Simulation summary

compound & symmetry & case & functional & result \\
\hline
Ti₂VC₃ & Immm & - & r²SCAN & net magnetic moment μ 0.00 μ_B/atom \\
wurtzite ZnO & P6₃mc & sulfur interstitial defect (Sᵢ) & r2SCAN, against HSE06's band edges & donor ionisation energy (EC − ED) 1.27 eV; deepest defect level measured from the nearest band edge 1.26 eV \\